Computed values

Within DFT-r2SCAN, a Zn atom (bonded to 4 O; 3.28 Å from the defect) at interstitial H (charge -1; as a hydroxyl; nearest metals Zn at 2.7 Å, In at 2.7 Å, Ga at 3.0 Å, Ga at 3.1 Å and In at 3.2 Å) in amorphous InGaZnO4 of low density (5.24 g/cm³) (remark: not checked against measurements; a learned potential made the glass; metals trap two of the electrons, and in HSE06 such forms are almost never as stable as charge +1; includes a lasting rearrangement of the glass; without the cell's charged background, about 0.2 eV higher per unit of positive charge; with the core hole its sign may differ) is found to have a Zn 1s BE shift (initial state only) vs. mean Zn BE of the defect-free film of 0.12 eV and an initial-state contribution to the Zn 1s binding energy shift, referenced to the same atom with no defect present of 0.16 eV.